{"compound": "NbHTe2", "space_group": "R3m", "method": "r2SCAN+rVV10", "first-neighbor distance r(Nb–H) [Å]": 2.07, "first-neighbor distance r(H–Te) [Å]": 2.83, "first-neighbor distance r(Nb–Te) [Å]": 2.83}
{"compound": "ScCr2B4", "space_group": "Immm", "method": "r²SCAN", "nearest-neighbour B–B distance [Å]": 1.77, "first-neighbor distance r(Cr–B) [Å]": 2.24, "first-neighbor distance r(Sc–B) [Å]": 2.43}